scission of CH₃N(CH₂)CH₃* into CH₃N(CH)CH₃* and H* on the (100) face of the δ phase of Ni₂Si terminated by Ni (axes b < a < c)
functional: RPBE//rev-vdW-DF2
remark: not checked against measurements
reaction energy at infinite separation of the adsorbed species: 0.20 eV